CdIn2S4 (I-42m), strained +4.5% in shear between [001] and [100] / DFT (r2SCAN) / min. optical phonon freq. at Γ (imag. as negative): 67.25 cm⁻¹ / average electronic part of the relative permittivity: 5.425 / long-wavelength index of refraction (isotropic average): 2.329; vs experiment: unstrained CdIn2S4 (Fd-3m): electronic permittivity = 6.5, refractive index = 2.55
ordered Sc0.25In0.5Al0.25N (R-3m), 2 GPa / DFT-PBEsol / min. optical phonon freq. at Γ (imag. as negative): 95.62 cm⁻¹ / κ_l,avg (300 K): 7.769 W/mK / κ_lat ⊥ c at 300 K: 8.507 W/mK / c-axis component of the lattice thermal conductivity tensor at 300 K: 6.294 W/mK / average lattice thermal conductivity of the isotopically pure crystal at 300 K: 7.775 W/mK
stannite Cu2ZnGeSe4 (I-42m), +5.4% shear strain between [001] and [100] / DFT (r2SCAN) / min. optical phonon freq. at Γ (imag. as negative): 61.42 cm⁻¹
Cu2In3 (P-3m1) / DFT (r2SCAN) / min. optical phonon freq. at Γ (imag. as negative): 66.07 cm⁻¹